With PET-OMat-S (machine-learned potential), we obtain for WV3O8 in P2/m (remark: doubtful: it relaxed to a cell whose proportions differ from the given one's by over 8%) a lowest optical-branch frequency at the BZ center (negative for an imaginary mode) of -610.2 1/cm.

Calculations on triclinic C52H46O4 in P-1 (at 1 GPa) with rVV10 yield a lowest optical-branch frequency at the BZ center (negative for an imaginary mode) of 41.96 1/cm.

With SevenNet-0 (machine-learned potential), we obtain for orthorhombic Sc2Ni3 in Cmce a lowest optical-branch frequency at the BZ center (negative for an imaginary mode) of -70.76 1/cm.

With SOGGA, we obtain for tetragonal ZrTiSi2Se2 in P4mm a lowest optical-branch frequency at the BZ center (negative for an imaginary mode) of 129.5 1/cm.

With PET-OMat-S (machine-learned potential), we obtain for trigonal InGa2Al3P6 in P3m1 a lowest optical-branch frequency at the BZ center (negative for an imaginary mode) of 42.88 1/cm.

Calculations on tetragonal TaV2W2Si10 in I4/mmm with MACE-MPA-0 (machine-learned potential) yield a lowest optical-branch frequency at the BZ center (negative for an imaginary mode) of 61.25 1/cm.

With PET-OMAD-S (machine-learned potential), we obtain for orthorhombic Mg3ZnSe2Te2 in Pmm2 a lowest optical-branch frequency at the BZ center (negative for an imaginary mode) of 44.74 1/cm.

With MACE-MPA-0 (machine-learned potential), we obtain for Ba3Al2O6 in I4/mmm a lowest optical-branch frequency at the BZ center (negative for an imaginary mode) of 69.69 1/cm.

Calculations on P4SO6 in P21/c (at 2 GPa) with r2SCAN+D3(BJ) yield a lowest optical-branch frequency at the BZ center (negative for an imaginary mode) of 55.41 1/cm.

Calculations on tetragonal Sr2InBi5 in I4/mmm with PET-OMat-S (machine-learned potential) yield a lowest optical-branch frequency at the BZ center (negative for an imaginary mode) of 24.26 1/cm.

Calculations on orthorhombic Li3NbS2Se2 in Cmm2 with DFT (PBEsol) yield a lowest optical-branch frequency at the BZ center (negative for an imaginary mode) of 59.42 1/cm.

With DFT (r2SCAN), we obtain for trigonal PtIr2Si2 in P-3m1 a lowest optical-branch frequency at the BZ center (negative for an imaginary mode) of 129.2 1/cm.